At the level of a mean-field microkinetic model on optB88-vdW//rev-vdW-DF2 (worse than guessing on published processes), thermal ALD of NiSi with consecutive Ni(CH₂CHCH₂)₂, SiCl₄ and H₂ exposures on Ni/Si-terminated NiSi(010), axis setting b < a < c (doses: 10 Pa for 2 s then 100 Pa for 10 s then 100 Pa for 10 s, with 5 s purges) (remark: this model missed its lab check; growth from the precursor alone may be false; the precursor already loosens a ligand as it lands; the model has no sink for the precursor's carbon, so any that stays limits growth; saturation is unsure, as dense layers rebuild the surface; unlimited, CVD-like growth from an endless supply of gas, off the film's composition, with solid C favoured) shows a net Ni growth per cycle at 200 °C of 1.5 atoms/nm², a net Si growth per cycle at 200 °C of 0.00 atoms/nm², a net Ni growth per cycle at 300 °C of 98 atoms/nm², a net Si growth per cycle at 300 °C of 0.010 atoms/nm², a net Ni growth per cycle at 400 °C of 5300 atoms/nm² and a net Si growth per cycle at 400 °C of 0.42 atoms/nm².